Computed values

crystal  symmetry  theory  result
MoCo3Ni4  I4/mmm, #139  DFT-r2SCAN  C11 294 GPa; C12 215 GPa; C13 159 GPa; C33 350 GPa; C44 142 GPa; C66 162 GPa
ZrTi3C2S2  P3m1  DFT-r2SCAN  C11 339 GPa; C12 90.2 GPa; C13 105 GPa; C33 364 GPa; C44 155 GPa; C14 -6.3 GPa
Sc3Zr  Imm2, #44  DFT-r2SCAN  C44 37.5 GPa; C55 39.1 GPa; C66 37.4 GPa
AgAu5Ga  P4/mmm  DFT-r2SCAN  C11 146 GPa; C12 119 GPa; C13 119 GPa; C33 143 GPa; C44 31.9 GPa; C66 13.6 GPa